When LaRuIrAsP (C222, no. 21) is calculated with BLYP (remark: doubtful: it includes the strain energy of another functional's geometry), the energy relative to the C2221 order is 8.833 meV/atom.